First-principles data

At the r2SCAN level, a neutral Au vacancy in SnIn<sub>6</sub>Au<sub>2</sub> (P-3m1) (supercell of 36 atoms) shows an average outward displacement of the defect's nearest neighbors of -0.149 Å and a displacement d<sub>max</sub> of the most displaced host atom of 0.238 Å.
At the r2SCAN level, a neutral Zn vacancy in Zn<sub>2</sub>Ni<sub>9</sub>Sb (P4/mmm) (supercell of 48 atoms) shows an average outward displacement of the defect's nearest neighbors of -0.051 Å and a displacement d<sub>max</sub> of the most displaced host atom of 0.075 Å.